Simulation summary

[rev-vdW-DF2] Ir(MeCp)(cod) adsorbed on Ir(111) precovered with 3.7 NH per nm², 1.61 nm² cell, cod: 1,5-cyclooctadiene (remark: the layer has a lower arrangement that the search missed; the search may have missed a lower arrangement of the layer): adsorbate net charge from Bader charge analysis = 0.01 e, change in work function due to adsorption = -0.22 eV, wavenumber of the stiffest harmonic adsorbate mode = 3147 cm⁻¹
[rev-vdW-DF2] I adatom on Ni-terminated δ-Ni2Si(100) (b < a < c setting) with 2.9 PF3 nm⁻² preadsorbed, 1.05 nm² of surface per periodic cell: adsorbate net charge from Bader charge analysis = -0.20 e, change in work function due to adsorption = 0.03 eV, wavenumber of the stiffest harmonic adsorbate mode = 127 cm⁻¹
[r2SCAN+rVV10] WCl5 adsorbed on Si(100)-(2×1) with one NH2 and one H per dimer, all NH2 on the same side of the row, molecular adsorbate, areal density 0.85 nm⁻² (remark: the gap nearly closes, so it's sensitive to the cell and method): Q_Bader(adsorbate), net = -0.23 e, vacuum level shift ΔE_vac due to adsorption = 0.91 eV, absolute Hirshfeld spin moment of the adsorbate = 0.99 Bohr magnetons
[rev-vdW-DF2] CH3 adsorbed on Rh(111) with an O precoverage of 11.9 nm⁻², 1.01 nm² of surface per periodic cell: adsorbate net charge from Bader charge analysis = 0.01 e, change in work function due to adsorption = -0.31 eV, wavenumber of the stiffest harmonic adsorbate mode = 3061 cm⁻¹
[r2SCAN+rVV10] OH on bare TiO2 anatase (001), molecular adsorbate, areal density 0.78 nm⁻² (remark: the real surface's reconstruction is left out; the surface is metastable, as it has a lower form; a bond of the surface opens): Q_Bader(adsorbate), net = -0.45 e, vacuum level shift ΔE_vac due to adsorption = 0.68 eV, absolute Hirshfeld spin moment of the adsorbate = 0.00 Bohr magnetons
[r2SCAN+rVV10] Sn(NMe2)4 adsorbed on bare wurtzite ZnO(10-10), molecular adsorbate, areal density 0.75 nm⁻²: Q_Bader(adsorbate), net = 0.13 e, vacuum level shift ΔE_vac due to adsorption = -0.70 eV
[r2SCAN+rVV10] GaEt3 adsorbed on bare β-Si3N4(0001), molecular adsorbate, areal density 0.67 nm⁻² (remark: partly dissociated, with a bond stretched by over 18%; the surface is metastable, as it has a lower form; at best metastable, as a reacted form is lower in r2SCAN+rVV10): Q_Bader(adsorbate), net = -0.03 e, vacuum level shift ΔE_vac due to adsorption = -1.14 eV
[rev-vdW-DF2] Zr(CH3)CpCl2 adsorbed on Al-terminated D023-ZrAl3(110): adsorbate net charge from Bader charge analysis = -1.13 e, work function change upon adsorption at one adsorbate per 1.47 nm² = -0.35 eV, wavenumber of the stiffest harmonic adsorbate mode = 3169 cm⁻¹